Compound, Space group, Theory, GH [GPa], Hill-averaged Young's modulus [GPa], VRH Poisson's ratio, Longitudinal sound velocity vl (polycrystalline) [km s⁻¹], Polycrystalline transverse sound velocity [km s⁻¹], Debye temperature from elastic wave velocities [K]
SrYCuS3, Cmcm, PET-OMat-S (machine-learned potential), 25.76, 66.94, 0.299, 4.598, 2.461, 292.6